DFT results

amorphous InGaZnO$_4$ (a-InGaZnO$_4$), O atom (bonded to 4 In; 2.74 Å from the defect) at an O vacancy holding one H (charge -1; as H on metal; the missing O was bonded to 1 In, 1 Ga and 1 Zn; nearest metals In at 1.8 Å, Zn at 1.9 Å, Ga at 2.1 Å, In at 2.7 Å and In at 3.5 Å) by LAK on r2SCAN geometries (remark: such values missed their lab check; a learned potential made the glass; it may ionize in a larger cell; metals trap two of the electrons, and in HSE06 such forms are almost never as stable as charge +1) -> ¹⁷O quadrupole coupling constant (C_Q) 2.75 MHz